Calculated properties

Si dangling bond with three Si back-bonds in the near-interface region of Si(001) covered by SiO₂, model 3, 0.8 Å into the Si from interface 2, total charge +1, reaction: Si-H + H on an anion → bare Si + H2 by HSE06 hybrid DFT (remark: one path at one site in one model; the H2 is bound to the site; the reactants have a lower arrangement; this method missed its lab check) -> initial-state energy E_IS referenced to an isolated neutral DB, H₂(g) and a hole at the silicon valence band edge 0.08 eV
dangling bond on a silicon atom with two Si and one O nearest neighbors, in the vicinity of the HfSiO₄/Si(001) interface, 0.6 Å into the Si from interface 2, the lower (001) face of Si against HfSiO4, total charge +1, reaction: Si-H + H on an anion → bare Si + H2 by r2SCAN meta-GGA (remark: one path at one site in one model; the reactants have a lower arrangement; the same calculation in HSE06 missed its lab check) -> initial-state energy E_IS referenced to an isolated neutral DB, H₂(g) and a hole at the silicon valence band edge -0.53 eV